Calculated properties

Calculations on AgCu₂Al₃O₆ (C2/m) (-1.5% equibiaxial strain in (001)) with PBE yield a harmonic mean of the directional hole effective masses of 1.366 m₀.